Calculated properties

## hexagonal gallium nitride, (Be_Ga–Sc_Ga) defect complex, charge 0, Cs symmetry, local vibrational mode: the 3rd highest of 5, in a phonon gap
DFT (r2SCAN) results
normalized kinetic energy distribution (KED) weight in the mode for a neighboring N atom 1.71 Å away from the defect's Be: 0.29
kinetic energy distribution (KED) fraction for the Be atom in the defect: 0.23
normalized kinetic energy distribution (KED) weight in the mode for a neighboring N atom 1.70 Å away from the defect's Be: 0.22
normalized kinetic energy distribution (KED) weight in the mode for a neighboring N atom 1.67 Å away from the defect's Be: 0.03
angle between the c axis and the displacement of the defect Be atom: 90 °

## 4H-silicon carbide, (C_Si–Ti_Si) defect complex, 4H polytype, charge -1, C1 symmetry, local vibrational mode: the 3rd highest of 5, in a phonon gap
DFT (r2SCAN) results
remark: less sure, as it changed much in a smaller cell
fractional contribution of a nearby carbon atom to the kinetic energy of the mode (lesser of 2 such contributions): 0.03
kinetic energy fraction of the mode localized on a Ti atom near the defect: 0.03

## zinc-blende indium phosphide (F-43m), O_P defect, charge 0, Td symmetry, local vibrational mode: the only one, 3-fold degenerate, in a phonon gap
DFT (r2SCAN) results
remark: may depend on the cell's size and k-points
kinetic energy distribution (KED) fraction for the O atom in the defect: 0.92

## cubic boron arsenide (F-43m), (C_As–C_As) defect complex, charge 0, Cs symmetry, local vibrational mode: the 6th highest of 12 found about its light atoms, in a phonon gap
DFT (r2SCAN) results
remark: the structure may be metastable in r2SCAN; further local modes may be missing
fractional contribution to the mode kinetic energy from a B neighbour 1.59 Å away from the C of the defect: 0.43
fraction of the mode's kinetic energy on the defect C atom that is closer to its nearest B: 0.15
fractional contribution to the mode kinetic energy from a B neighbour 1.81 Å away from the C of the defect: 0.10
fraction of the mode's kinetic energy on a B atom 1.73 Å from the defect's C atom (larger fraction of 2 such atoms): 0.07
lesser of the fractional contributions to the mode kinetic energy from the 2 B neighbours 1.73 Å away from the C of the defect: 0.07
fractional contribution to the mode kinetic energy from a B neighbour 1.63 Å away from the C of the defect: 0.07

## o-hafnia (Pca2_1), (Sc_Hf–H_i) defect complex, charge 0, C1 symmetry, local vibrational mode: the highest of 3, mainly a stretch of O-H
DFT (r2SCAN) results
kinetic energy distribution (KED) fraction for the H atom in the defect: 0.94
normalized kinetic energy distribution (KED) weight in the mode for a neighboring O atom 0.97 Å away from the defect's H: 0.06